Within RPBE, an isolated O adatom on Cu(100) (remark: the same calculation in r2SCAN+rVV10 missed its lab check on barriers) is found to have a hopping diffusion barrier in the easiest direction of 0.643 eV.

Within PBEsol, a single Mo atom adsorbed on a pseudomorphic Ir bilayer on Ru(0001) (remark: not checked against measurements; the added element's arrangement is assumed) is found to have a hopping diffusion barrier in the easiest direction of 0.633 eV.

Within PBEsol, a single Pd adatom on W(211) (remark: the same calculation in r2SCAN+rVV10 missed its lab check on barriers; the search for paths was incomplete) is found to have a hopping diffusion barrier in the easiest direction of 0.341 eV and a hopping diffusion barrier in the second easiest direction of 1.135 eV.

Within r²SCAN+rVV10, a single Ru adatom on Co(0001) with Pd in a quarter of its top layer (remark: not checked against measurements; the added element's arrangement is assumed) is found to have a hopping diffusion barrier in the easiest direction of 0.771 eV and a barrier for exchange with a surface atom of 1.473 eV.

a single Mo adatom on Mo(110) with Ge in a quarter of its top layer was studied in r²SCAN+rVV10 (remark: not checked against measurements; the added element's arrangement is assumed), where its hopping diffusion barrier in the easiest direction equals 0.854 eV and its barrier for exchange with a surface atom equals 0.544 eV.